Q: What does r2SCAN+rVV10 give for amorphous Ge16Sb13Se71 (remark: a learned potential made the glass)?
A: The vibrational specific heat (harmonic, T = 500 K) is 0.293 J g⁻¹ K⁻¹ and the vibrational specific heat (harmonic, T = 600 K) is 0.295 J g⁻¹ K⁻¹.

Q: What does r2SCAN+rVV10 give for La$_{0.5}$Zr$_{0.5}$O$_{1.07}$N$_{0.46}$ glass (remark: a learned potential made the glass)?
A: The vibrational specific heat (harmonic, T = 100 K) is 0.169 J g⁻¹ K⁻¹, the vibrational specific heat (harmonic, T = 150 K) is 0.246 J g⁻¹ K⁻¹, the vibrational specific heat (harmonic, T = 200 K) is 0.302 J g⁻¹ K⁻¹, the vibrational specific heat (harmonic, T = 250 K) is 0.340 J g⁻¹ K⁻¹, the vibrational specific heat (harmonic, T = 300 K) is 0.367 J g⁻¹ K⁻¹ and the vibrational specific heat (harmonic, T = 400 K) is 0.399 J g⁻¹ K⁻¹.

Q: What does r2SCAN+rVV10 give for Se$_{90}$Si$_{10}$ glass (remark: a learned potential made the glass)?
A: The vibrational specific heat (harmonic, T = 500 K) is 0.329 J g⁻¹ K⁻¹ and the vibrational specific heat (harmonic, T = 600 K) is 0.332 J g⁻¹ K⁻¹.

Q: What does r2SCAN+rVV10 give for SiO$_{2}$–TeO$_{2}$ glass (10 mol% SiO$_{2}$, 90 mol% TeO$_{2}$) (remark: a learned potential made the glass)?
A: The vibrational specific heat (harmonic, T = 500 K) is 0.447 J g⁻¹ K⁻¹ and the vibrational specific heat (harmonic, T = 600 K) is 0.461 J g⁻¹ K⁻¹.

Q: What does r2SCAN+rVV10 give for amorphous Sn67Ga19Zn14 oxide (remark: a learned potential made the glass)?
A: The vibrational specific heat (harmonic, T = 500 K) is 0.472 J g⁻¹ K⁻¹ and the vibrational specific heat (harmonic, T = 600 K) is 0.488 J g⁻¹ K⁻¹.

Task: estimate the r2SCAN+rVV10 result for amorphous Si84B16 oxynitride with 74% N (remark: a learned potential made the glass).
Answer: vibrational specific heat (harmonic, T = 500 K) 0.992 J g⁻¹ K⁻¹ and vibrational specific heat (harmonic, T = 600 K) 1.07 J g⁻¹ K⁻¹

Task: estimate the r2SCAN+rVV10 result for ZrO$_{2}$–HfO$_{2}$–Y$_{2}$O$_{3}$ glass (57.1 mol% ZrO$_{2}$, 28.6 mol% HfO$_{2}$, 14.3 mol% Y$_{2}$O$_{3}$) (remark: a learned potential made the glass).
Answer: vibrational specific heat (harmonic, T = 100 K) 0.155 J g⁻¹ K⁻¹, vibrational specific heat (harmonic, T = 150 K) 0.240 J g⁻¹ K⁻¹, vibrational specific heat (harmonic, T = 200 K) 0.305 J g⁻¹ K⁻¹, vibrational specific heat (harmonic, T = 250 K) 0.353 J g⁻¹ K⁻¹, vibrational specific heat (harmonic, T = 300 K) 0.387 J g⁻¹ K⁻¹ and vibrational specific heat (harmonic, T = 400 K) 0.429 J g⁻¹ K⁻¹

Task: estimate the r2SCAN+rVV10 result for amorphous As33Ga12Se55 (remark: a learned potential made the glass).
Answer: vibrational specific heat (harmonic, T = 500 K) 0.320 J g⁻¹ K⁻¹ and vibrational specific heat (harmonic, T = 600 K) 0.322 J g⁻¹ K⁻¹